formula & method & shortest distance to an Pt atom at the transition state of the lowest-barrier hop [angstrom] & height above the topmost atom of the clean surface at the saddle point of the lowest-barrier hop [angstrom] & Bader partial charge at the lowest-barrier hop's transition state [e] & abs(μ$_{spin}$) on the adatom (Hirshfeld, easiest-hop saddle) [μB] \\
\hline
a single Al adatom on Pt(111) under 1.5% of biaxial tension & GGA-PBEsol & 2.33 & 1.71 & 1.42 & 0.00 \\